Q: What does PBEsol ΔSCF on r²SCAN+rVV10 geometries give for a Cr atom (bonded to 6 C) of intact adsorbed Cr(CO)6 on bare NiSi(010), in the setting Pnma, whose b is the shortest axis (coverage 0.89 per nm²) (remark: its lab check passed, but had no case like this; the thin slab distorts; the surface is metastable, as it has a lower form; its calibration, in a metal, may not carry over; at best metastable, as a reacted form is lower; less sure for a transition metal in a compound)?
A: The Cr 2p3/2 binding energy (referenced to the Fermi level, calibrated to one measured line) is 574.46 eV.